P-6m2 InSe(0001) with a Pm-3m ThTe(111) overlayer by r²SCAN+rVV10 -> minimum distance across the interface d_min 2.75 Å, dipole-induced potential shift at the interface -2.41 eV
F-43m AlAs(110) on P-4m2 HgCdTe2(100) [zincblende (110)] by r²SCAN+rVV10 -> work of separation (WoS) 0.54 J/m^2, minimum distance across the interface d_min 2.47 Å, dipole-induced potential shift at the interface 0.20 eV
Fm-3m ScN(100) with a Cmc21 Si2N2O(110) overlayer by r²SCAN+rVV10 -> work of separation (WoS) 1.70 J/m^2, minimum distance across the interface d_min 1.79 Å, dipole-induced potential shift at the interface 2.34 eV
I41/a BaMoO4(001)/P-43m Cu3NbS4(100) by r²SCAN+rVV10 with HSE06 band edges -> ΔE_v (film relative to the substrate) -2.75 eV, ΔE_c (film relative to the substrate) 0.20 eV